Simulation summary

AgTi$_2$ (I4/mmm, no. 139), (001)-oriented surface, 6.0-Å-thick slab | GGA-PBE | surface energy σ: 2.73 J/m²
CsCl-type InPd, (110)-oriented surface, 11.5-Å-thick slab | SevenNet-l3i5 (machine-learned potential) | surface energy σ: 0.52 J/m²
rock salt PbSe, (001)-oriented surface, 9.4-Å-thick slab | GGA-PBE | surface energy σ: 0.22 J/m²
LaNi2Si (R-3m), (11-20) surface, 6.0 Å film | MACE-MPA-0 (machine-learned potential) | surface energy σ: 1.30 J/m²
FeRu (P4/mmm), (110) surface, 5.4 Å film | GGA-PBE (remark: doubtful: it includes the strain energy of another functional's geometry) | surface energy σ: 3.21 J/m²
WGeSi (I4mm, no. 107), (110)-oriented surface, 13.9-Å-thick slab | optB86b-vdW (remark: doubtful: it includes the strain energy of another functional's geometry) | surface energy σ: 2.29 J/m²
AlInCu$_2$O$_4$ (P$\bar{3}$m1, no. 164), (11$\bar{2}$0)-oriented surface, 4.6-Å-thick slab | GGA-PBEsol | surface energy σ: 1.04 J/m²
Ni$_2$CoFe$_3$ (C2/m, no. 12), (010)-oriented surface, 7.2-Å-thick slab | r²SCAN (remark: doubtful: it includes the strain energy of another functional's geometry) | surface energy σ: 2.49 J/m²
CrW$_2$NbP$_2$ (P4mm, no. 99), (110)-oriented surface, 4.5-Å-thick slab | GGA-PBEsol (remark: doubtful: it includes the strain energy of another functional's geometry) | surface energy σ: 2.14 J/m²
MnP-type NiSi (Pnma, no. 62), (100)-oriented surface, 5.1-Å-thick slab | GGA-PBEsol | surface energy σ: 2.40 J/m²
beta-Sn$_3$N$_4$ (P6$_3$/m, no. 176), (0001)-oriented surface, 8.7-Å-thick slab | LAK (remark: doubtful: it includes the strain energy of another functional's geometry) | surface energy σ: 1.86 J/m²
rutile-type SiO$_2$, (100)-oriented surface, 10.5-Å-thick slab | BKS (force field) | surface energy σ: 3.04 J/m²; vs experiment: SiO2 (amorphous): mean surface energy 0.27 J/m² (surface enthalpy)
2H-AlCuO$_2$ (P6$_3$/mmc, no. 194), (11$\bar{2}$0)-oriented surface, 5.7-Å-thick slab | WC (remark: doubtful: it includes the strain energy of another functional's geometry) | surface energy σ: 1.66 J/m²
TiSe (Pnma), (001) surface, 15.7 Å film | PW91 (remark: doubtful: it includes the strain energy of another functional's geometry) | surface energy σ: 1.05 J/m²
Ga$_2$InP$_2$Sb (I$\bar{4}$m2, no. 119), (100)-oriented surface, 8.2-Å-thick slab | r²SCAN (remark: doubtful: it includes the strain energy of another functional's geometry) | surface energy σ: 0.65 J/m²
TiGeO4 (Cmmm), (010) surface, 12.9 Å film | GGA-PBEsol | surface energy σ: 0.92 J/m²
wurtzite AlP (P63mc), (10-10) surface, 16.7 Å film | r²SCAN | surface energy σ: 0.92 J/m²
VTiSi$_4$ (P2$_1$/m, no. 11), (010)-oriented surface, 7.1-Å-thick slab | r²SCAN (remark: doubtful: it includes the strain energy of another functional's geometry) | surface energy σ: 1.60 J/m²
ScInGaN3 (P3m1), (11-20) surface, 6.3 Å film | r²SCAN (remark: doubtful: it includes the strain energy of another functional's geometry) | surface energy σ: 1.95 J/m²
TiLaGe$_2$ (Cmcm, no. 63), (001)-oriented surface, 8.3-Å-thick slab | SevenNet-l3i5 (machine-learned potential) | surface energy σ: 1.02 J/m²
GaAl2Sb3 (P3m1), (11-20) surface, 8.7 Å film | SCAN (remark: doubtful: it includes the strain energy of another functional's geometry) | surface energy σ: 0.64 J/m²
BaSi2 (P6/mmm), (11-20) surface, 4.1 Å film | GGA-PBEsol | surface energy σ: 0.67 J/m²
AlLiS$_2$ (P3m1, no. 156), (11$\bar{2}$0)-oriented surface, 9.4-Å-thick slab | GGA-PBEsol | surface energy σ: 0.33 J/m²
AlCoFe$_2$ (P4/mmm, no. 123), (110)-oriented surface, 5.8-Å-thick slab | GGA-PBEsol | surface energy σ: 2.37 J/m²